Simulation summary

HSE06 ΔSCF on r2SCAN geometries gives a Sn-for-Si substitution in beta-Si3N4 (charge -2, atom: N with 2 Si at 1.62 Å, 1.8 Å from the defect) (remark: such values missed their lab check) a N 1s BE shift referenced to the same crystallographic site in the pristine host of -3.56 eV and a N 1s core-level shift with respect to the site-averaged pristine bulk value of -3.86 eV.
PBEsol ΔSCF on r2SCAN+rVV10 geometries predicts that an N atom (in C9H17HfN2O3; bonded to 2 C and Hf, and to Hf of the surface; one of 2 alike) of the adsorbed product of the step O-Hf(C5H5)(NMe2)2* + O3 → O-Hf(NMe2)2(C5H5O3)* (earlier: HfCp(NMe2)3 binds at O-H and loses NMe2 as HNMe2) on hydroxylated m-HfO2(-111) with terminal and bridging OH coverages of 2.3 and 2.3 nm⁻² (at a coverage of 0.76/nm²) (remark: not checked against measurements; the product may have lower forms) has a shift in N 1s core-electron binding energy (CEBE) from N coordinated to 2 C and one Hf in an isolated HfCp(NMe2)3 molecule of 0.00 eV.
HSE06 ΔSCF on r2SCAN geometries predicts that a Hg-for-Al substitution in wurtzite AlN (space group No. 186) (charge -1, atom: N with 3 Al at 1.83 to 1.84 Å and 1 Hg at 2.22 Å, 2.2 Å from the defect) (remark: such values missed their lab check) has a N 1s XPS chemical shift relative to the defect-free host of -1.15 eV.
r2SCAN ΔSCF on r2SCAN+rVV10 geometries predicts that an N atom (bonded to 2 C and Hf, and to Ta of the surface; one of 3 alike) of intact adsorbed HfCp(NMe2)3 on structurally distorted (100)-oriented cubic TaN with a bare surface (at a coverage of 0.65/nm²) (remark: not checked against measurements; the thin slab distorts; the surface is metastable, as it has a lower form; the slab is probably too thin, so it may be 0.4 eV off; a bond of the surface opens) has a N 1s core-level shift relative to N bonded to 2 C and Hf in gas-phase HfCp(NMe2)3, with the work function of the adsorbate-free surface added of -0.64 eV, an initial-state part of the N 1s shift (relative to N bonded to 2 C and Hf in gaseous HfCp(NMe2)3, after adding the adsorbate-free surface's work function) of 1.31 eV and a final-state (screening) part of the N 1s shift (relative to N bonded to 2 C and Hf in gaseous HfCp(NMe2)3, after adding the adsorbate-free surface's work function) of -1.95 eV.
HSE06 ΔSCF on r2SCAN+rVV10 geometries gives an N atom (in C8H26N4Sn; bonded to H, 2 C and Sn) of reacted Sn(NMe2)4 (turned into C8H26N4Sn (with H2 from the slab, on O)) on α-quartz SiO2(0001) with 9.7 geminal silanols per nm² (coverage 0.70 per nm²) (remark: not checked against measurements; other products may be lower) a ΔE_B(N 1s) vs. gas-phase Sn[N(CH3)2]4 (N bonded to 2 C and Sn) of 2.91 eV.
r2SCAN ΔSCF on r2SCAN+rVV10 geometries gives an N atom (bonded to 2 C and Si) of intact adsorbed SiH3(NEt2) on pristine RuAl(110) (at a coverage of 1.00/nm²) (remark: not checked against measurements; at best metastable, as a reacted form is lower) a core-level N 1s binding-energy shift (relative to N bonded to 2 C and Si in gaseous SiH3(NEt2), after adding the adsorbate-free surface's work function) of -0.62 eV, an initial-state part of the N 1s shift (relative to N bonded to 2 C and Si in gaseous SiH3(NEt2), after adding the adsorbate-free surface's work function) of 1.34 eV and a final-state (screening) part of the N 1s shift (relative to N bonded to 2 C and Si in gaseous SiH3(NEt2), after adding the adsorbate-free surface's work function) of -1.96 eV.
PBEsol ΔSCF on r2SCAN+rVV10 geometries gives an N atom (bonded to 2 H and N, and to Ir of the surface) of intact adsorbed N2H4 on (2×2) phase of fcc-site O on Ir(111) at 1/4 ML coverage (at a coverage of 0.98/nm²) (remark: not checked against measurements) a binding-energy shift ΔE_B of the N 1s level from that of N bound to 2 H and one N in gaseous N2H4 after addition of the adsorbate-free surface's work function φ of 0.37 eV.
PBEsol ΔSCF on r2SCAN+rVV10 geometries predicts that an N atom (in N2; bonded to N) of reacted N2O (split into N2 (on Co) and O (on Co)) on bare (0001)-oriented cobalt surface (at a coverage of 1.19/nm²) (remark: not checked against measurements; other products may be lower) has a core-level N 1s binding-energy shift (relative to N bonded to N and O in gaseous N2O, after adding the adsorbate-free surface's work function) of -8.39 eV.